Simulation summary

N on O's site in amorphous InGaZnO4 (cooled at 3 K/ps), at an O site originally bonded to Zn at 1.98 Å, In at 2.15 Å, In at 2.17 Å, In at 2.19 Å
functional: DFT-r2SCAN
remark: a learned potential made the glass; not checked against measurements, and a related check on crystals missed; one site in one model
reaction energy of filling the O vacancy (negative if favourable) (from ½N2, charge 0 when empty and -1 when filled, Fermi level at the conduction band minimum): 0.36 eV
reaction energy of filling the O vacancy (negative if favourable) (from ½N2, charge +2 when empty and -1 when filled, Fermi level at the conduction band minimum): 1.44 eV